DFT results

Crystal & Symmetry & System & Theory & Result \\
\hline
ilmenite AgSbO3 & R-3 & - & DFT-r2SCAN & magnetic moment 0.00 μB per atom \\
Ti2Se & P4/nmm, no. 129 & no spin & r2SCAN+rVV10 & density 5.35 g/cm³; cohesive energy 5.04 eV/atom; states at Fermi level 0.631 per eV per atom \\
Sc2S & P6_3/mmc, no. 194 & - & DFT-r2SCAN & formation energy -1.34 eV per atom \\
Zn2SiO5 & Imm2, no. 44 & neutral Si vacancy & DFT-r2SCAN & change of the net moment by a vacancy 0.00 μB \\
GaBaGe & P-6m2, no. 187 & - & DFT-r2SCAN & volume 27.7 Å³ per atom \\
Ta12BiGd3O36(100) surface & Cm, no. 8 & - & DFT-r2SCAN & surface energy 1.11 J/m² \\
Nb2OF5 & I4/mmm, no. 139 & - & DFT-r2SCAN & formation energy -3.04 eV per atom \\
wurtz-stannite MgCu2SiS4 & - & - & derived from a search for surface states (r2SCAN) & share of the crystal's semilocal gap that the face keeps 100 % \\